Simulation summary

TaPb₂CGe₂ (P3m1) by DFT-PBE => volume 23.0 Å³/atom
ferroelectric lithium metaniobate, -0.5% uniaxial strain along [11-20] by HSE06@PBE => calculated band gap 5.46 eV; vs experiment: unstrained LiNbO3 (R3c): optical gap 3.8 eV (single crystal, onset of fundamental absorption, approximate)
Ga₂AlPAs₂ (Pm), +1% biaxial strain in the (001) plane by DFT-PBEsol => lattice constant a 6.918 Å, lattice constant b 3.999 Å, lattice constant c 9.643 Å, density 4.322 g/cm³, mean distance to the nearest neighbour 2.415 Å, shortest distance from Al to its first shell of neighbours 2.417 Å
BaZrS3 (P63/mmc) by HSEsol => calculated smallest direct gap 0.606 eV; vs experiment: BaZrS3 (perovskite, Pnma): band gap 1.73 eV (direct, UV-Vis and photoluminescence)
ordered AlP₀.₅As₀.₅ (R3m) by GW (G0W0@PBE) => calculated band gap 2.09 eV
wurtzite zinc monoselenide (P6₃mc), +3% biaxial strain in the (0001) plane by DFT-PBE => energy relative to the unstrained cell 12.87 meV/atom, mean in-plane stress, positive in tension 3.183 GPa
ordered MoSe₀.₇₅Te₁.₂₅ (P3m1) by HSE06@PBE => calculated band gap 0.91 eV
ordered Al₀.₅Sc₀.₂₅In₀.₂₅N (R3m) by PET-OMAD-S (machine-learned potential) (remark: without LO-TO splitting) => highest zone-center phonon frequency 711 cm-1
NiPdAs (P-62m) by DFT-PBEsol => volume 13.7 Å³/atom
As₄P₃I₃, free-standing 2D crystal, +4% biaxial strain in its plane by DFT-r2SCAN (remark: doubtful) => ionization energy 5.66 eV
Bi₂Te₂Se, free-standing 2D crystal by DFT-PBEsol => ionization energy 5.39 eV
Sb4PO4Cl (C2/m) by DFT-PBE => volume 18.0 Å³/atom